Simulation summary

According to r2SCAN+rVV10//rev-vdW-DF2, Co(CH₃N(CH₃)CH₂CHN(CH₃)CH₃)Cl₂ adsorbed on CoSi₂(111) terminated by a layer of Si atoms (remark: the same calculation in rev-vdW-DF2 missed its lab check; a bond is so stretched that an adsorbate may be little more than its pieces; some starts fell apart, so it may be short-lived) has a formation energy with Co(s), CH₄(g), NH₃(g), HCl(g) and H₂(g) as reference species of 3.34 eV. According to HSE06 (relaxed in HSE06), nitrogen substituting for oxygen in amorphous indium gallium zinc oxide (In:Ga:Zn = 2:1:2) (site: O, original coordination: 2 Zn (2.03, 2.08 Å) + 2 In (2.11, 2.25 Å), Fermi level: CBM, reference states: ½N₂ and ½O₂) (remark: a learned potential made the glass; not checked against measurements, and a related check on crystals missed; one site in one model; the glass itself moved as HSE06 relaxed it) has an E_f (q = +1) of 5.29 eV and an E_f (q = -1) of 3.89 eV.